LaCe₅N₆ (C2/m, monoclinic)
functional: DFT (r2SCAN)
Ce–N nearest-neighbor distance: 2.47 angstrom
La–N nearest-neighbor distance: 2.64 angstrom

TmNiGe₂ (Cmcm, orthorhombic)
functional: DFT (r2SCAN)
Ni–Ge nearest-neighbor distance: 2.26 angstrom
Tm–Ge nearest-neighbor distance: 3.07 angstrom

Y2Co3NiAs4 (P-4m2)
functional: DFT (r2SCAN)
Co–As nearest-neighbor distance: 2.30 angstrom
Ni–As nearest-neighbor distance: 2.42 angstrom
Y–As nearest-neighbor distance: 3.08 angstrom

ScMgSn₄ (I4/mcm, tetragonal)
functional: DFT (r2SCAN)
Mg–Sn nearest-neighbor distance: 2.98 angstrom
Sc–Sn nearest-neighbor distance: 3.10 angstrom

Pd₇AuSb₂ (I4/mmm, tetragonal)
functional: DFT (r2SCAN)
Pd–Sb nearest-neighbor distance: 2.63 angstrom
Pd–Au nearest-neighbor distance: 2.83 angstrom
closest Pd–Pd contact distance: 2.83 angstrom

ErIrSn (P-62m)
functional: DFT (r2SCAN)
Ir–Sn nearest-neighbor distance: 2.74 angstrom
Er–Ir nearest-neighbor distance: 2.97 angstrom

Ti6Mn5Ru (Immm)
functional: DFT (r2SCAN)
Ti–Mn nearest-neighbor distance: 2.59 angstrom
Ti–Ru nearest-neighbor distance: 2.62 angstrom

Sc₄Ni₂CuGa (R-3m, rhombohedral)
functional: DFT (r2SCAN)
Sc–Cu nearest-neighbor distance: 2.73 angstrom
Sc–Ni nearest-neighbor distance: 2.74 angstrom
Sc–Ga nearest-neighbor distance: 2.81 angstrom

YScMgRu (P4mm, tetragonal)
functional: DFT (r2SCAN)
Sc–Ru nearest-neighbor distance: 2.75 angstrom
Y–Ru nearest-neighbor distance: 2.94 angstrom
Sc–Mg nearest-neighbor distance: 3.25 angstrom

Rb₂AmO₄ (I4/mmm, tetragonal)
functional: DFT (r2SCAN)
Am–O nearest-neighbor distance: 1.88 angstrom
Rb–O nearest-neighbor distance: 2.95 angstrom

Ca₆InAl₂ (Immm, orthorhombic)
functional: DFT (r2SCAN)
closest Al–Al contact distance: 2.61 angstrom
Ca–Al nearest-neighbor distance: 3.18 angstrom
Ca–In nearest-neighbor distance: 3.38 angstrom

BaCaMgCl₆ (P-31c, trigonal)
functional: r2SCAN+rVV10
Mg–Cl nearest-neighbor distance: 2.51 angstrom
Ca–Cl nearest-neighbor distance: 2.71 angstrom
Ba–Cl nearest-neighbor distance: 3.07 angstrom

Y₄ScAl₂ (R-3m, rhombohedral)
functional: DFT (r2SCAN)
Y–Al nearest-neighbor distance: 3.00 angstrom
Y–Sc nearest-neighbor distance: 3.25 angstrom

Sc₇Zr₅ (Cm, monoclinic)
functional: DFT (r2SCAN)
closest Zr–Zr contact distance: 3.13 angstrom
Sc–Zr nearest-neighbor distance: 3.15 angstrom
closest Sc–Sc contact distance: 3.19 angstrom

CsRe₃S₄Br₂ (P2₁/c, monoclinic)
functional: r2SCAN+rVV10
Re–S nearest-neighbor distance: 2.39 angstrom
Re–Br nearest-neighbor distance: 2.54 angstrom
Cs–S nearest-neighbor distance: 3.52 angstrom

ScMgNi₁₀ (Pmmm, orthorhombic)
functional: DFT (r2SCAN)
closest Ni–Ni contact distance: 2.34 angstrom
Mg–Ni nearest-neighbor distance: 2.70 angstrom
Sc–Ni nearest-neighbor distance: 2.71 angstrom

Hf₂Ga₃ (P4/m, tetragonal)
functional: DFT (r2SCAN)
closest Ga–Ga contact distance: 2.71 angstrom
Hf–Ga nearest-neighbor distance: 2.72 angstrom

Mg₃₀ZnVO₃₂ (P4/mmm, tetragonal)
functional: r2SCAN+U
Mg–O nearest-neighbor distance: 2.07 angstrom
Zn–O nearest-neighbor distance: 2.13 angstrom
V–O nearest-neighbor distance: 2.14 angstrom

La₃PdAu₃ (Imm2, orthorhombic)
functional: DFT (r2SCAN)
Pd–Au nearest-neighbor distance: 2.67 angstrom
closest Au–Au contact distance: 2.93 angstrom
La–Pd nearest-neighbor distance: 2.96 angstrom
La–Au nearest-neighbor distance: 3.09 angstrom

La2IrPt (Amm2)
functional: DFT (r2SCAN)
Ir–Pt nearest-neighbor distance: 2.97 angstrom
La–Ir nearest-neighbor distance: 2.98 angstrom

Pd₂Te₃ (R-3m, rhombohedral)
functional: r2SCAN+rVV10
Pd–Te nearest-neighbor distance: 2.63 angstrom

Fe10OF19 (P1)
functional: r2SCAN+U
Fe–O nearest-neighbor distance: 1.81 angstrom
Fe–F nearest-neighbor distance: 1.97 angstrom

C30H24Cl2CuN4O2 (P-1)
functional: r2SCAN+rVV10
H–C nearest-neighbor distance: 1.08 angstrom
C–O nearest-neighbor distance: 1.22 angstrom
N–C nearest-neighbor distance: 1.28 angstrom
closest C–C contact distance: 1.38 angstrom
N–Cu nearest-neighbor distance: 1.99 angstrom
Cu–Cl nearest-neighbor distance: 2.28 angstrom

La₄Sb₂N₂Se (C2/m, monoclinic)
functional: r2SCAN+rVV10
La–N nearest-neighbor distance: 2.26 angstrom
closest Sb–Sb contact distance: 2.86 angstrom
La–Se nearest-neighbor distance: 3.05 angstrom